DFT results

1. ilmenite-type zinc metagermanate, neutral Zn<sub>Ge</sub> center, calculated in a cell of 40 atoms: DFT-PBEsol average outward displacement of the defect's nearest neighbors 0.096 Å, maximum host-atom displacement 0.141 Å
2. Ga<sub>2</sub>InN<sub>3</sub> (space group No. 186), neutral V<sub>In</sub> center, calculated in a cell of 36 atoms: DFT-PBEsol average outward displacement of the defect's nearest neighbors 0.045 Å, maximum host-atom displacement 0.195 Å
3. NaBiS2 (space group R-3m), (11-20) surface, 8.1 Å film: rSCAN VBM depth below vacuum 5.00 eV
4. LaLuO3 (space group P21/m), (010) surface, 7.5 Å film: DFT-PBE surface energy per unit area 0.94 J/m2
5. Nb<sub>2</sub>Y<sub>3</sub>La<sub>3</sub>O<sub>14</sub> (space group No. 6): SevenNet-0 (machine-learned potential) Θ<sub>D</sub> (elastic) 456.2 K
6. chromium(II) iodide (CrI<sub>2</sub>) (space group No. 36), two-dimensional structure, 4-layer-thick film: PBE+D3(BJ) avg. NN distance r<sub>NN</sub> 2.743 Å, thickness t measured between outermost atomic centres 23.08 Å, average layer-to-layer distance 6.596 Å
7. ZnCdSSe (space group No. 156), (11-20)-oriented surface, slab thickness = 8.2 Å: DFT-PBE VBM depth below vacuum 5.99 eV
8. ZnMg<sub>3</sub>Si<sub>4</sub>O<sub>12</sub> (space group No. 5): MACE-MPA-0 (machine-learned potential) Θ<sub>D</sub> (elastic) 600.4 K
9. Sn<sub>4</sub>Si<sub>3</sub>Ge (space group No. 8): GFN1-xTB (tight binding) B<sub>0</sub> 61 GPa
10. HfGe<sub>2</sub>Si<sub>3</sub>N<sub>8</sub> (space group No. 5): DFT-PBEsol theoretical widest DOS gap near the Fermi level E<sub>F</sub> 1.950 eV, theoretical energy gap between occupied and unoccupied states 1.950 eV
11. 2H-niobium disulfide, two-dimensional structure, 1L: DFT (LDA) electronic density of states near the Fermi level (within about 0.2 eV) 0.854 states/eV per atom
12. GeSe2 (space group Fdd2), (010) surface, 15.5 Å film: PBE+D3 electron affinity (EA) 4.35 eV
13. Ti<sub>2</sub>Pb<sub>2</sub>O<sub>5</sub>S (space group No. 38): SevenNet-0 (machine-learned potential) Voigt–Reuss–Hill shear modulus 29.37 GPa, Young's modulus E in the Hill approximation 76.08 GPa, ν<sub>H</sub> 0.295, polycrystalline P-wave velocity 3.943 km s⁻¹, v<sub>t</sub> (polycrystal) 2.125 km s⁻¹, Θ<sub>D</sub> (elastic) 280.9 K
14. samarium (Sm) (space group No. 166), (0001)-oriented surface, slab thickness = 6.1 Å: WC (remark: doubtful) net magnetic moment μ 6.54 μB/atom
15. Al<sub>4</sub>Ni<sub>3</sub>Pt (space group No. 123), neutral V<sub>Al</sub> center (13-fold site), 32-atom host supercell, chemical potentials taken from the elemental phases: PET-OMat-S (machine-learned potential) E<sub>form</sub> 1.81 eV
16. tantalum pentoxide (Ta<sub>2</sub>O<sub>5</sub>) (space group No. 65), (100)-oriented surface, slab thickness = 7.7 Å: PW91 (remark: doubtful: it includes the strain energy of another functional's geometry) surface energy per unit area 0.66 J/m2